Computed values

Calculations on Hg2MgMn2Te5 (space group Cm) (on the lattice of MgCd2Hg2Te5) with r²SCAN yield a mean distance to the nearest neighbour of 2.805 Å and a mean distance from the Mn site to its 4 nearest neighbours of 2.787 Å. Calculations on CuFSSr (space group P4/nmm) (-3.6% uniaxial strain along [001], other dimensions held) with HSE yield a mean distance to the nearest neighbour of 2.424 Å, a shortest distance from Cu to its first shell of neighbours of 2.407 Å and a longest distance from Cu to its first shell of neighbours of 2.407 Å. With r²SCAN, we obtain for AgAu5Sb (space group P4/mmm) (-4.5% biaxial strain in the (100) plane, other dimensions held) a mean distance to the nearest neighbour of 2.770 Å, a shortest distance from Sb to its first shell of neighbours of 2.743 Å and a longest distance from Sb to its first shell of neighbours of 2.765 Å. With r²SCAN, we obtain for AgAuPd6 (space group P4/mmm) (on the lattice of Pd6AuCu) a mean distance to the nearest neighbour of 2.753 Å and a mean distance from the Ag site to its 12 nearest neighbours of 2.754 Å. Calculations on SSe3V2 (space group Pmm2) (on the lattice of Mo2SSe3) with rVV10 yield a mean distance to the nearest neighbour of 2.474 Å and a mean distance from the V site to its 6 nearest neighbours of 2.489 Å. Calculations on Mo2Ta (space group P6_3/mmc) (on the lattice of TaCr2) with r²SCAN yield a mean distance to the nearest neighbour of 2.528 Å and a mean distance from the Mo site to its 6 nearest neighbours of 2.449 Å. Calculations on In5Sn2 (space group C2/m) (+1.5% uniaxial strain along [100], other dimensions held) with r²SCAN yield a mean distance to the nearest neighbour of 3.278 Å, a shortest distance from Sn to its first shell of neighbours of 3.236 Å and a longest distance from Sn to its first shell of neighbours of 3.468 Å. Calculations on Au5InPd6 (space group P2/m) (on the lattice of Pd6Au5Ag) with GGA-PBEsol yield a mean distance to the nearest neighbour of 2.791 Å and a mean distance from the In site to its 12 nearest neighbours of 2.807 Å. With r²SCAN, we obtain for L12 Pt3Sn (+2% uniaxial strain along [111], other dimensions held) a mean distance to the nearest neighbour of 2.846 Å, a shortest distance from Pt to its first shell of neighbours of 2.846 Å and a longest distance from Pt to its first shell of neighbours of 2.884 Å. With GGA-PBEsol, we obtain for DyLi2Pb (space group Fm-3m) (remark: doubtful) a mean distance to the nearest neighbour of 2.978 Å, a lattice constant a of 6.878 Å and a mean distance from the Li site to its 8 nearest neighbours of 2.978 Å. With GGA-PBEsol, we obtain for V2FeCo (space group P4/mmm) (on the lattice of Ti2FeCo) a mean distance to the nearest neighbour of 2.525 Å and a mean distance from the V site to its 8 nearest neighbours of 2.533 Å. Calculations on CoH6KZn (space group P312) (on the lattice of RbZnCoH6) with GGA-PBEsol yield a mean distance to the nearest neighbour of 1.689 Å and a mean distance from the K site to its 6 nearest neighbours of 2.592 Å. Calculations on Nb2Ag (space group Fmmm) (on the lattice of Mo2Ag) with r²SCAN yield a mean distance to the nearest neighbour of 2.707 Å and a mean distance from the Nb site to its 14 nearest neighbours of 2.942 Å. With r²SCAN, we obtain for Ta3Os (space group Pm-3n) (+1.5% uniaxial strain along [110], other dimensions held) a mean distance to the nearest neighbour of 2.657 Å, a shortest distance from Ta to its first shell of neighbours of 2.572 Å and a longest distance from Ta to its first shell of neighbours of 3.181 Å. Calculations on La4CuO7 (space group C2/m) (+1.6% uniaxial strain along [100], other dimensions held) with r²SCAN yield a mean distance to the nearest neighbour of 2.206 Å, a shortest distance from O to its first shell of neighbours of 1.918 Å and a longest distance from O to its first shell of neighbours of 2.548 Å. Calculations on CuInO6Si2 (space group R3) (+1% biaxial strain in the (0001) plane, other dimensions held) with HSE yield a mean distance to the nearest neighbour of 1.839 Å, a shortest distance from Si to its first shell of neighbours of 1.779 Å and a longest distance from Si to its first shell of neighbours of 1.830 Å.